HSE06+BSE gives ordered Sn$_{0.25}$Ge$_{0.5}$Si$_{0.25}$O$_2$ (P-4) a binding energy of the lowest direct exciton of 1.649 eV, an energy of the lowest bright exciton of 3.607 eV and a refractive index at 589 nm with excitons of 1.686. HSE06+BSE gives GaLiK$_2$F$_6$ (Fm-3m) (using the K$_2$LiAlF$_6$ cell parameters) a binding energy of the lowest direct exciton of 2.204 eV, an energy of the lowest bright exciton of 7.576 eV and a refractive index at 589 nm with excitons of 1.530. HSE06+BSE predicts that ordered Sn$_{0.25}$Si$_{0.75}$O$_2$ (P-4) has a binding energy of the lowest direct exciton of 2.046 eV, an energy of the lowest bright exciton of 3.869 eV and a refractive index at 589 nm with excitons of 1.607. HSE06+BSE predicts that ThSiO4 (I41/amd) (remark: doubtful) has a binding energy of the lowest direct exciton of 1.052 eV, an energy of the lowest bright exciton of 5.984 eV and a refractive index at 589 nm with excitons of 1.907. In the lab, it shows a refractive index of 1.8 (tetragonal, single value listed). HSE06+BSE gives CaMg2P2O8 (P-3) a binding energy of the lowest direct exciton of 1.135 eV, an energy of the lowest bright exciton of 5.673 eV and a refractive index at 589 nm with excitons of 1.643. HSE06+BSE gives H$_3$SBr (R3m) (-1.5% uniaxial deformation along [1-100]) a binding energy of the lowest direct exciton of 0.815 eV, an energy of the lowest bright exciton of 4.979 eV and a refractive index at 589 nm with excitons of 2.190. G0W0+BSE predicts that Al$_2$CaGe$_2$O$_8$ (P-3) has a binding energy of the lowest direct exciton of 0.925 eV, an energy of the lowest bright exciton of 6.032 eV and a refractive index at 589 nm with excitons of 1.668. As measured, Al2CaGe2O8 (phase not stated) has a refractive index of 1.641 (at 589 nm, least principal value). HSE06+BSE gives CaSc2ZrO6 (R3) (+2.4% shear strain between [11-20] and [0001]) a binding energy of the lowest direct exciton of 0.894 eV, an energy of the lowest bright exciton of 5.300 eV and a refractive index at 589 nm with excitons of 2.132.